First-principles data

Formula; Symmetry; Case; Theory; Remark; Calculated band gap [eV]; measured
VRuPd2; P4/mmm; -; DFT-HSE06; -; 0.00; -
Sn6C5Si5; P3m1, #156; -; DFT-HSE06; -; 0.00; -
Gd3Fe5O12; Ia-3d; -; DFT-r2SCAN; -; 0.89; -
TlY2CsTe4; P-6m2, #187; +1.2% isotropic strain within the (0001) plane; DFT-HSE06; -; 1.74; -
GaNiF6; R-3, #148; collinear AFM, moments changing sign from one (10-10) plane to the next; DFT-HSE06; doubtful: the cells may be in different spin or electronic states, so their differences needn't come from the stated change; 2.85; -
InHf3P; Cmcm, #63; uniaxial [010] strain of +2.4%, laterally clamped; DFT-HSE06; -; 0.00; -
PdSrSb; P63/mmc, #194; -; MS1; -; 0.00; -
CuGdF6; R-3m, #166; constrained to the LaCuF6 lattice; DFT-HSE06; -; 3.09; -
RbMg4Sb3; P4/mmm; +1% uniaxial strain along [001], other dimensions held; AM05; -; 0.85; -
bismuth telluride; -; freestanding sheet; PBE0@PBE; -; 2.09; -
SnRhS; P21/c, #14; -; SCAN; -; 0.28; -
Ir3Ru2NiBa3As6; F222, #22; (100) in-plane biaxial strain of +2.4%, no out-of-plane cell relaxation; HISS; -; 0.00; -
silver oxide; R-3m, #166; -; r2SCAN+D3(BJ); -; 0.00; Ag2O (Pn-3m): band gap = 1.4 eV
InCuPd2; P4/mmm, #123; (110) in-plane biaxial strain of +2%, no out-of-plane cell relaxation; DFT-r2SCAN; -; 0.00; -
SbBSe; R-3m, #166; -; MS-B86bl; -; 0.00; -
neon; Im-3m, #229; -; r2SCAN+D3(BJ); -; 13.21; Ne (fcc, Fm-3m): band gap = 21.7 eV
tungsten diselenide; R-3m, #166; -; DFT-HSE06; -; 0.00; WSe2 (P63/mmc): band gap = 1.2 eV (indirect)
TiSnPtSe6; P3m1; +2% uniaxial strain along [1-100]; DFT (LDA); -; 0.00; -
WAg4O5; I4/m, #87; -1% isotropic strain within the (001) plane; BLYP; -; 0.00; -
Al2Bi3ScO9; C2/m, #12; constrained to the ScBi3Fe2O9 lattice; DFT-HSE06; -; 2.60; -
carbon diselenide; Cmce, #64; under 4.5 GPa pressure; PBEsol+SOC; -; 0.92; -
Ti2HfC2; P3m1, #156; under 10 GPa pressure; LAK; -; 0.00; -
YLuO4; Cm, #8; -; DD-RSH-CAM; -; 7.33; -
Ti2ReGa2; P4/mbm; -; vdW-DF3-opt1; -; 0.00; -
SnNbS4; P2/m, #10; -; rVV10; -; 0.00; -
MgZnGa; P63/mmc; -; DFT (LDA); -; 0.00; -
SnGe4Se5; C2/m; +1% uniaxial strain along [100]; GAM; -; 0.24; -
Hg2Cd4SeSTe4; C222, #21; (001) in-plane biaxial strain of +1%, no out-of-plane cell relaxation; DFT-r2SCAN; -; 0.30; -
NiSc5Mg4; P4/mmm, #123; uniaxial [001] strain of +2%, laterally clamped; DFT-r2SCAN; -; 0.00; -
Pb2I3Br; P-3m1; -; MN12-SX; -; 2.15; -
Si7C; Pmm2; -; HSEsol; -; 0.00; -
VBiCl6; R-3, #148; -2% uniaxial strain parallel to [0001]; HSEsol; -; 2.43; -